Simulation summary

r²SCAN+rVV10 predicts that Si(110), each top Si atom capped by one H, after adsorption of 1.6 HCl nm⁻² (surface area of 1.25 nm² per cell) (remark: a rebuilt layer, which a real surface needn't reach) has an initial mean Bader charge on lifted surface Si with 2 bonds to added Cl of 0.67 e and a post-modification mean Bader charge, lifted surface Si bonded to 2 added Cl of 2.00 e.
RPBE//r²SCAN+rVV10 predicts that the reaction N2(g) → N2* (addition to dangling bonds; one N atom bonds to each site) at two top atoms that surface each other across a trough (bare Si and bare C) on 4H-polytype SiC(11-20) otherwise covered by H (A = 1.07 nm² per surface cell) (remark: not checked against measurements) has a product energy referenced to the separated reactants of 0.08 eV.
vdW-DF2 predicts that benzene adsorbed on TiN(111), with a full layer of O in the places of the next N, and H on one O in three (molecularly adsorbed at 1.08 per nm²) (remark: not checked against measurements; an idealized termination) has an adsorption energy, defined as E(adsorbate/surface) − E(surface) − E(free adsorbate) of -0.46 eV.
r²SCAN+rVV10 gives the 180° polarization domain wall on (21-30) in wurtzite-structure AgI (array of kinks spaced 2.5 cells apart on an IDB*, wall moves as the kinks move) a ⟨d(Ag)⟩ in the domain interior of 2.822 Å and an average bond length of Ag at the domain wall of 2.853 Å.
r²SCAN+rVV10 gives single Mn atom on freestanding 1T-TiS2 monolayer with two S vacancies at nearest sites on opposite faces (where the adatom comes to rest) a net Bader charge of Mn of 1.03 e, a Hirshfeld magnetic moment of Mn of 4.05 μB, a net magnetic moment (spin) of 1 μB, a minimum Mn–S distance of 2.23 Å and a minimum Mn–Ti distance of 2.78 Å.
CCSD(T)//ωB97X-D3(BJ) predicts that the gas-phase ion-pair formation e⁻ + InMe3(NH3) → InMe3⁻ + NH3⁺ + e⁻ (remark: not checked against measurements) has a thermochemical onset at 0 K of 10.51 eV.
optB88-vdW//rev-vdW-DF2 predicts that SiF3I(a) → SiF2I(a) + F(a) on the Si-terminated (112) face of the tetragonal polymorph of WSi2 (remark: not checked against measurements) has a reaction energy at infinite separation of the adsorbed species of -1.16 eV.
PBEsol gives Pca2₁ HfO2 with 12.5% Eu on cation sites, compensated by vacancies on 3.12% of O sites (stress-free, Hf28Eu4O62 SQS supercell, one configuration) (remark: not checked against measurements) a B_VRH of 198 GPa and a Hill shear modulus, GH of 85 GPa.
PBEsol on rescaled r²SCAN geometries predicts that C at a vacancy trap on the Al sublattice of TiAl in P4/mmm (C coordinated by 4 Ti and 1 Al) (remark: not checked against measurements; run without spin, though r2SCAN would give the crystal moments) has a ZPE-uncorrected E_bind(C_i–vacancy) with attraction taken as positive of 0.11 eV and a C–vacancy binding energy (relative to interstitial C, positive for attraction, with r2SCAN ZPE correction) of 0.11 eV.
r²SCAN + SOC predicts that Sr3Au2 in R-3 (crystal structure from r2SCAN) has a Sharvin conductance per unit area through the (0001) plane of 0.195 ×10¹⁵ S/m², a Sharvin conductance per unit area through the (10-10) plane of 0.148 ×10¹⁵ S/m², a Sharvin conductance per unit area through the (11-20) plane of 0.149 ×10¹⁵ S/m² and a Sharvin conductance per unit area through the (10-11) plane of 0.156 ×10¹⁵ S/m².
rev-vdW-DF2//r²SCAN+rVV10 gives the reaction Ru(EtCp)2 → C14H17Ru* + H* (by C-H scission, with the H going to the surface's O; Ru(EtCp)2 = bis(ethylcyclopentadienyl)ruthenium) on Ru(0001) + (2×2)-O_hcp at θ = 1/4 (A = 1.01 nm² per cell) (remark: r2SCAN+rVV10 missed its lab check on barriers; a higher saddle may lie on the way; the saddle covers only part of the step) an apparent activation energy relative to the separated reactants of -0.57 eV.
r2SCAN predicts that Cu in Fm-3m (in tension along [221], other stresses relaxed) has a dilatation at 1% applied strain in tension of 0.4 %, a dilatation at 2.5% applied strain in tension of 0.9 %, a dilatation at 5% applied strain in tension of 1.7 %, a dilatation at 6.2% applied strain in tension of 1.9 %, a dilatation at 7.5% applied strain in tension of 2.0 % and a dilatation at 10% applied strain in tension of 1.4 %.